Simulation summary

[r2SCAN meta-GGA] Sn3Pb3STe5 (Cm), -0.8% biaxial strain in the (001) plane: volume = 32.6 Å³/atom
[HSE06+D3] triclinic C6H2B2Cl2Se4 (P-1, triclinic), at 2 GPa: electron effective mass = 1.11 m_e
[HSE06 hybrid DFT] trigonal Ga8P4As3Sb (P3m1, trigonal): onset of strong absorption (10 per μm) = 2.853 eV, reflectance at 589 nm = 31.51 %, refractive index at 589 nm = 3.557, extinction coefficient at 589 nm = 0.088, refractive index at 193 nm = 1.708, extinction coefficient at 193 nm = 3.014
[DFT (PBEsol)] tetragonal ZrNbPd12Sb2 (zirconium niobium palladium antimonide) (I4/mmm, tetragonal), +1.6% uniaxial strain along [100]: volume = 15.7 Å³/atom
[HSE12s+SOC] orthorhombic SiCl2F3At (Cmce, orthorhombic), at 0.5 GPa: calculated smallest direct gap = 3.409 eV, hole mass (harmonic mean over directions) = 1.362 m_e
[r2SCAN meta-GGA] tetragonal Cr2Ir2Co2GaSi (P-4m2, tetragonal): volume = 12.6 Å³/atom
[DFT-LDA] tetragonal SrAu2Ga2 intermetallic (P4/nmm, tetragonal), at 1 GPa: density of states within about 0.2 eV of the Fermi level = 0.428 states/eV per atom
[SOGGA11] orthorhombic Sc2GeSe (Cmcm, orthorhombic): formation energy = -1.42 eV/atom
[r2SCAN meta-GGA] tetragonal Fe3Ni2 intermetallic (P4/mmm, tetragonal), +0.8% uniaxial strain along [100]: lattice constant c = 17.97 Å, density = 8.319 g/cm³, mean distance to the nearest neighbour = 2.503 Å, shortest distance from Fe to its first shell of neighbours = 2.499 Å, longest distance from Fe to its first shell of neighbours = 2.627 Å, mean transverse strain = -0.207 %
[PET-OMat-S (machine-learned potential)] Nb6Pt7 (R-3m): shear modulus (Hill average) = 77.95 GPa, Young's modulus (Hill average) = 208.8 GPa, elastic constant C11 = 382.8 GPa, elastic constant C12 = 158.9 GPa, elastic constant C13 = 119.0 GPa, elastic constant C33 = 393.7 GPa
[HSE06+D3] rhombohedral La2PbI2 (lanthanum lead iodide) (R-3m, rhombohedral), +0.5% biaxial strain in the (001) plane: volume = 41.1 Å³/atom
[HSE06 hybrid DFT] CsKTeF6 (P312): onset of strong absorption (10 per μm) = 5.536 eV, reflectance at 589 nm = 3.585 %, refractive index at 589 nm = 1.467, extinction coefficient at 589 nm = 0.000, refractive index at 193 nm = 0.902, extinction coefficient at 193 nm = 1.269
[r2SCAN meta-GGA] rhombohedral Ga4Al3P6As (R3m, rhombohedral), +0.5% biaxial strain in the (10-10) plane: lattice constant c = 66.88 Å, density = 3.536 g/cm³, mean distance to the nearest neighbour = 2.375 Å, shortest distance from As to its first shell of neighbours = 2.409 Å, longest distance from As to its first shell of neighbours = 2.459 Å, strain normal to the (10-10) plane = -0.292 %
[r2SCAN meta-GGA] trigonal In5GaP6 (indium gallium phosphide) (P3m1, trigonal): formation energy = -0.37 eV/atom
[SevenNet-0 (machine-learned potential)] monoclinic Ba2Au2Sn intermetallic (C2/c, monoclinic): shear modulus (Hill average) = 11.95 GPa, Young's modulus (Hill average) = 32.02 GPa, Poisson's ratio (Hill average) = 0.340, longitudinal speed of sound in a polycrystal = 2.440 km/s, transverse speed of sound in a polycrystal = 1.202 km/s, elastic Debye temperature = 127.1 K
[MACE-MPA-0 (machine-learned potential)] MnCrAl6 (P4/mmm): formation energy = -0.18 eV/atom